Computed values

CsGaTe2 in #140 by Meep, on r2SCAN+rVV10 with the gap of HSE06 => wire-grid polarizer extinction ratio at 248 nm 42.4 dB, WGP transmittance at 248 nm 38 %
germanium(II) iodide (GeI2) in #166, gap: HSE06, wavelength: 248, period: 100, width: 30, height: 150 by Meep, on r2SCAN with the gap of HSE06 => wire-grid polarizer extinction ratio at 248 nm 34.4 dB, WGP transmittance at 248 nm 50 %
TiNbO2 in R-3m by Meep, on r2SCAN => wire-grid polarizer extinction ratio at 248 nm 26.1 dB, WGP transmittance at 248 nm 46 %
chalcopyrite LiInTe2 in I-42d by Meep, on r2SCAN with the gap of HSE06 => wire-grid polarizer extinction ratio at 248 nm 39.5 dB, WGP transmittance at 248 nm 43 %
AlBa2BiTe5 in #62 by Meep, on r2SCAN with the gap of HSE06 => wire-grid polarizer extinction ratio at 248 nm 38.5 dB, WGP transmittance at 248 nm 42 %
Pd4SeW5 in #123 by Meep, on r2SCAN => wire-grid polarizer extinction ratio at 248 nm 32.2 dB, WGP transmittance at 248 nm 47 %
Bi6O6TeCl4 in I4/mmm, gap: G0W0, wavelength: 248, period: 100, width: 30, height: 150 by Meep, on r2SCAN with the gap of G0W0 from r2SCAN => wire-grid polarizer extinction ratio at 248 nm 42.3 dB, WGP transmittance at 248 nm 38 %
MgRu2Ta in #225 by Meep, on r2SCAN => wire-grid polarizer extinction ratio at 248 nm 30.3 dB, WGP transmittance at 248 nm 51 %
Li4Ag2Te3 in P-3m1 by Meep, on r2SCAN+D4 with the gap of HSE06 => wire-grid polarizer extinction ratio at 248 nm 43.4 dB, WGP transmittance at 248 nm 34 %
Ca2La2Ag2Se3S3 in Pmn21 by Meep, on r2SCAN with the gap of HSE06 => wire-grid polarizer extinction ratio at 248 nm 52.8 dB, WGP transmittance at 248 nm 42 %
Ag2Se4SiZn in #82 by Meep, on r2SCAN with the gap of HSE06 => wire-grid polarizer extinction ratio at 248 nm 41.4 dB, WGP transmittance at 248 nm 41 %
BaMgMoO6Sr in #216, gap: G0W0, wavelength: 248, period: 100, width: 30, height: 150 by Meep, on r2SCAN with the gap of G0W0 from r2SCAN => wire-grid polarizer extinction ratio at 248 nm 31.9 dB, WGP transmittance at 248 nm 43 %
La2NiS in #63 by Meep, on r2SCAN => wire-grid polarizer extinction ratio at 248 nm 20.8 dB, WGP transmittance at 248 nm 45 %
tolovkite (IrSSb) by Meep, on r2SCAN+rVV10 with the gap of HSE06 => wire-grid polarizer extinction ratio at 248 nm 41.1 dB, WGP transmittance at 248 nm 39 %
LiAlSiTe4 in I-4 by Meep, on r2SCAN with the gap of HSE06 => wire-grid polarizer extinction ratio at 248 nm 43.9 dB, WGP transmittance at 248 nm 39 %
Ba2GaH2LiP2SSr in #25, gap: HSE06, wavelength: 248, period: 100, width: 30, height: 150 by Meep, on r2SCAN with the gap of HSE06 => wire-grid polarizer extinction ratio at 248 nm 44.1 dB, WGP transmittance at 248 nm 42 %
half-Heusler PtSbSc by Meep, on r2SCAN+rVV10 with the gap of HSE06 => wire-grid polarizer extinction ratio at 248 nm 33.2 dB, WGP transmittance at 248 nm 44 %
MgN3Ta2 in #193 by Meep, on r2SCAN => wire-grid polarizer extinction ratio at 248 nm 37.5 dB, WGP transmittance at 248 nm 42 %
delafossite CoCuO2 in #166, gap: HSE06, wavelength: 248, period: 100, width: 30, height: 150 by an index that was given by hand (remark: with an index that was given by hand) => wire-grid polarizer extinction ratio at 248 nm 56.6 dB, WGP transmittance at 248 nm 41 %, index of refraction of the film at 248 nm 2.78, film k at 248 nm 1.65
Cu2O8Pd3 in #2 by Meep, on r2SCAN+U with the gap of HSE06 => wire-grid polarizer extinction ratio at 248 nm 37.5 dB, WGP transmittance at 248 nm 43 %
Sc2HfC2O in P-3m1 by Meep, on r2SCAN => wire-grid polarizer extinction ratio at 248 nm 38.9 dB, WGP transmittance at 248 nm 43 %
Cs4MgZn5Te8 in I222, gap: G0W0, wavelength: 248, period: 100, width: 30, height: 150 by Meep, on r2SCAN with the gap of G0W0 from r2SCAN => wire-grid polarizer extinction ratio at 248 nm 39.6 dB, WGP transmittance at 248 nm 36 %
Li2CuIn2AlTe6 in I-42d by Meep, on r2SCAN with the gap of HSE06 => wire-grid polarizer extinction ratio at 248 nm 52.9 dB, WGP transmittance at 248 nm 41 %
CN2Sc2Ti in #139 by Meep, on r2SCAN => wire-grid polarizer extinction ratio at 248 nm 39.4 dB, WGP transmittance at 248 nm 43 %